DFT results

- Sr₂MnTe₂F₂ [P4̄m2, tetragonal]: r²SCAN shifted to the HSE06 gap direct absorption onset at α = 1 μm⁻¹ 2.97 eV, theoretical absorption edge offset above Eg 0.37 eV, direct absorption onset at α = 10 μm⁻¹ 3.36 eV, direct-transition absorption coefficient α(589 nm) 0.00 per μm, limiting efficiency of a 0.5-micrometre-thick solar cell based on the direct absorption spectrum 4.2 %
- NaAlAs2O7 [P21/c]: HSE06 theoretical energy band gap 5.2 eV
- Pt₅S₄ [P2₁/c, monoclinic]: r2SCAN elastic stiffness C11 287 GPa, elastic stiffness C12 155 GPa, elastic stiffness C13 97.3 GPa, elastic stiffness C22 209 GPa, elastic stiffness C23 124 GPa, elastic stiffness C33 237 GPa
- Sc₂GeSe [Pmmn, orthorhombic]: r2SCAN electric field gradient Vzz at Ge -1.87 ×10²¹ V/m², ηQ(Ge) 0.69, magnitude of CQ(Ge) 8.88 MHz, highest pure quadrupole resonance frequency of germanium 1.42 MHz, electric field gradient Vzz at Se -0.93 ×10²¹ V/m², ηQ(Se) 0.25
- V2WCr6 [R-3]: r2SCAN formation energy per atom 0.1 eV per atom
- Ag2PO4 [P-1]: r2SCAN E_hull 23 meV atom⁻¹, E_coh 4.24 eV per atom, crystallographic density Dx 5.45 g/cm3
- Ba₄RhAsBr₂ [P2/m, monoclinic]: r²SCAN+rVV10 formation energy per atom -1.5 eV per atom
- BaCuNpS4 [P21/m]: r2SCAN minimum copper–sulfur bond distance d_min 2.25 Å, minimum neptunium–sulfur bond distance d_min 2.70 Å, minimum barium–sulfur bond distance d_min 3.10 Å
- NaLi₂CeI₆ [R3, rhombohedral]: HSE06 theoretical direct band gap 4.17 eV
- LaZr₂Pd₉ [P4/mmm, tetragonal]: r2SCAN absorptive part ε2 of the interband dielectric function averaged from 800 to 2500 nm 8.4
- Cs₂Ce₂MgSe₆ [C2/m, monoclinic]: r²SCAN+rVV10 hole effective mass along [010] 1.9 m_e, mh* (∥ a) 2.2 m_e, effective mass of holes along c* 11 m_e
- C₉H₁₁Cu₂N₁₅ [P1̄, triclinic]: r²SCAN+rVV10 mean Bader effective charge QB of Cu 1.13 e, mean Bader effective charge QB of C 0.62 e, mean Bader effective charge QB of N -0.66 e, mean Bader effective charge QB of H 0.19 e